Task: estimate the r2SCAN result for the Σ43 (335)[1-10] symmetric tilt grain boundary in fcc Au (remark: a lower structure may exist).
Answer: shortest Au-Au distance 2.78 Å